Simulation summary

SnCaCs₂O₄ (P1, triclinic); r2SCAN; me* 0.39 m0
B3 beryllium selenide, (111) biaxial strain, ε∥ = -3%, ε⊥ = 0; TASK; me* 0.32 m0
carbon disulphide (Cmce, orthorhombic), under 1 GPa; r2SCAN+rVV10; me* 1.17 m0
Pb₃Ge₅Se₂Te₆ (Cm, monoclinic), under uniaxial strain of +1% in the [100] direction, other dimensions fixed; PBEsol (remark: doubtful: the gap is so narrow that the bands may be inverted); me* 0.22 m0